DFT results

| formula | symmetry | system | functional | remark | result |
|---|---|---|---|---|---|
| orthorhombic CuCaO$_2$ (001) | Cmmm, No. 65 | top layer half a layer of Ca, then CuO$_2$ | r²SCAN | The ionisation energy lies outside the usual range, so it may be wrong | tensile surface stress averaged over directions -1.8 N/m |
| BaCaCr2O8 | P-3m1 | (0001) surface, ending in half a plane of Ba over O | r²SCAN | - | empty surface states below conduction bottom 0.25 eV; tensile surface stress averaged over directions -0.2 N/m |
| hexagonal NbCrBa$_2$O$_6$ (11$\bar{2}$2) | P6$_3$/mmc, No. 194 | top layer O (out of BaO$_3$), then half a layer of BaO, O, Nb, BaO$_2$ (out of BaO$_3$), Cr, BaO$_3$, Cr, BaO$_3$, Nb, O, BaO, O, Nb, BaO$_3$ and Cr, from the bulk band edges | r2SCAN+U | - | electron affinity 2.53 eV |
| Co3Sn2 | Pnma | (001) surface, ending in Sn over 3 Co | r²SCAN | - | surface energy 1.14 J/m2 |
| orthorhombic SnAg$_2$Se$_3$ | Imm2, No. 44 | point defect $\mathrm{Se_{Sn}}$, under the most favorable growth conditions for the defect | r2SCAN+rVV10 with HSE06 band edges | - | formation energy with Fermi level at valence band top (charge 0) 0.90 eV; formation energy with Fermi level at valence band top (charge -1) 1.47 eV; formation energy with Fermi level at valence band top (charge -2) 2.09 eV |
| B6O | R-3m | B vacancy, site 18h at 0.16 0.84 0.14, in the growth that favours it most | r2SCAN with HSE06 band edges | - | formation energy with Fermi level at valence band top (charge +2) 5.20 eV; formation energy with Fermi level at valence band top (charge +1) 4.27 eV; formation energy with Fermi level at valence band top (charge 0) 4.72 eV; formation energy with Fermi level at valence band top (charge -1) 6.19 eV; formation energy with Fermi level at valence band top (charge -2) 9.24 eV |
| tetragonal ReTlO$_2$F$_4$ | P$\bar{4}$2$_1$m, No. 113 | - | HSE | - | calculated layer band gap 3.84 eV |
| C-type yttrium oxide | - | $\mathrm{Zr_{Y}}$-$\mathrm{v_{Y}}$ | r²SCAN | - | metastable transition level above valence band (0/-1) 0.51 eV; metastable transition level above valence band (-1/-2) 0.69 eV |